In₀.₁₈₇₅Al₀.₂₅Ga₀.₅₆₂₅N/AlₓGa₁₋ₓN (x = 0.5625) interface, coherently strained to (0001)-oriented GaN / HSE06 with spin–orbit coupling (remark: this method failed a lab check: barrier for holes) / hole barrier from the first layer into the second layer 0.301 eV